Formula; System; Theory; Remark; Thermodynamic energy threshold E_thr at 0 K [eV]
dissociative ionization of gas-phase Mg(CF3)Cl by electron impact to give Mg(CF3)⁺ + Cl + 2e⁻; -; CCSD(T)//ωB97X-D3(BJ); not checked against measurements; 12.30
gas-phase dissociative ionization e⁻ + SiH(vinyl) → Si(vinyl) + H⁺ + 2 e⁻; -; B2GP-PLYP-D3(BJ)//ωB97X-D3(BJ); not checked against measurements; 16.75
gas-phase dissociative electron attachment e⁻ + CrO2H(OiPr) → CrO2(OiPr)⁻ + H; -; PBE0-D3(BJ)//ωB97X-D3(BJ); "not checked against measurements; the double hybrid and the other functionals disagree"; -0.47
gas-phase dissociative ionization e⁻ + i-C3F7CN → i-C3F7⁺ + CN + 2 e⁻; parent molecule: heptafluoroisobutyronitrile; ωB97M-V//ωB97X-D3(BJ); -; 14.83
gas-phase dissociative ionization e⁻ + 1,4-C6H4(NH2)2 → C6H6N⁺ (SMILES Nc1cc[c]cc1) + NH2 + 2 e⁻; parent molecule: 1,4-diaminobenzene; r²SCAN-D4//ωB97X-D3(BJ); -; 11.59
reaction PH(OH)(g) + e⁻ → PH(g) + OH⁺(g) + 2e⁻; -; B2GP-PLYP-D3(BJ)//ωB97X-D3(BJ); not checked against measurements; 16.67
F-loss channel forming SnH2⁻ in DEA to gaseous SnH2F; -; r²SCAN-D4//ωB97X-D3(BJ); not checked against measurements; 2.72
reaction RhBr(CO)(g) + e⁻ → Rh(CO)(g) + Br⁻(g); -; CCSD(T)//ωB97X-D3(BJ); not checked against measurements; -0.50
reaction ZrF2Cl(g) + e⁻ → ZrFCl(g) + F⁻(g); -; ωB97M-V//ωB97X-D3(BJ); not checked against measurements; 3.57
reaction AlH(PH3)(g) + e⁻ → AlH(g) + PH3⁺(g) + 2e⁻; -; r²SCAN-D4//ωB97X-D3(BJ); not checked against measurements; 10.05
reaction SnF3(NH2)(g) + e⁻ → SnF3(g) + NH2⁺(g) + 2e⁻; -; r²SCAN-D4//ωB97X-D3(BJ); not checked against measurements; 13.94
the gas-phase dissociative ionization e⁻ + butyrolactone → C4H5O2⁺ (SMILES O=C1[CH]CCO1) (rearranged) + H + 2 e⁻; parent molecule: γ-butyrolactone; CCSD(T)//ωB97X-D3(BJ); -; 12.59
gas-phase dissociative ionization e⁻ + Hf(NMe2)3(OMe) → Hf(NMe2)3 + OCH3⁺ (rearranged) + 2 e⁻; -; ωB97M-V//ωB97X-D3(BJ); not checked against measurements; 12.47
gas-phase dissociative electron attachment e⁻ + SiMe2Ph → SiMe2 + Ph⁻; -; ωB97M-V//ωB97X-D3(BJ); not checked against measurements; 1.95
gas-phase dissociative ionization e⁻ + Mo(O)EtCl → Mo(O)Et⁺ (rearranged) + Cl + 2 e⁻; -; B2GP-PLYP-D3(BJ)//ωB97X-D3(BJ); "not checked against measurements; a ground state's spin is unsure"; 11.82
the gas-phase dissociative ionization e⁻ + ReO3Br → ReO3 + Br⁺ + 2 e⁻; -; ωB97M-V//ωB97X-D3(BJ); not checked against measurements; 15.11
the gas-phase dissociative electron attachment e⁻ + SnMe3Ph → SnMe2Ph + CH3⁻; -; ωB97M-V//ωB97X-D3(BJ); not checked against measurements; 2.92
gas-phase ion-pair dissociation e⁻ + MoO2 → MoO⁺ + O⁻ + e⁻; -; B2GP-PLYP-D3(BJ)//ωB97X-D3(BJ); "not checked against measurements; a ground state's spin is unsure"; 12.66
gas-phase ion-pair formation e⁻ + GaH(OtBu) → GaH⁻ + OtBu⁺ (rearranged) + e⁻; -; PBE0-D3(BJ)//ωB97X-D3(BJ); not checked against measurements; 8.08
the gas-phase dissociative ionization e⁻ + 1,3-C4F6 → C2F3⁺ + C2F3 + 2 e⁻; parent molecule: hexafluoro-1,3-butadiene; PBE0-D3(BJ)//ωB97X-D3(BJ); a ground state's spin is unsure; 15.16
TeBr⁺ + NH2⁻ channel in the electron-impact ion-pair dissociation of gas-phase TeBr(NH2); -; r²SCAN-D4//ωB97X-D3(BJ); not checked against measurements; 10.23
gas-phase dissociative ionization e⁻ + MoCl4(NCMe)2 → MoCl4(NCMe) + MeCN⁺ + 2 e⁻; NCMe: acetonitrile; B2GP-PLYP-D3(BJ)//ωB97X-D3(BJ); not checked against measurements; 12.63
the gas-phase dissociative electron attachment e⁻ + GeH(OH)3 → Ge(OH)3 + H⁻; -; r²SCAN-D4//ωB97X-D3(BJ); not checked against measurements; 2.65
gas-phase ion-pair formation e⁻ + Si(NEt2) → Si⁻ + NEt2⁺ (rearranged) + e⁻; -; r²SCAN-D4//ωB97X-D3(BJ); not checked against measurements; 7.47